Computed values

Calculations on gallium monoarsenide in F-43m, cubic ((110) biaxial tension, equal in-plane strains, zero out-of-plane normal stress) with r2SCAN yield a d(Ga–As) of the most stretched bond at biaxial strain ε = 10% of 2.674 Å, a d(Ga–As) of the most stretched bond at biaxial strain ε = 12% of 2.729 Å, a d(Ga–As) of the most stretched bond at biaxial strain ε = 14% of 2.784 Å, a d(Ga–As) of the most stretched bond at biaxial strain ε = 16% of 2.844 Å, a d(Ga–As) of the most stretched bond at biaxial strain ε = 18% of 2.906 Å and a d(Ga–As) of the most stretched bond at biaxial strain ε = 20% of 2.976 Å.